{"compound": "RbCd3HgAs3", "space_group": "Pmm2, No. 25", "method": "DFT (PBE)", "avg. distance from Cd to its 5 NNs [Å]": 2.915}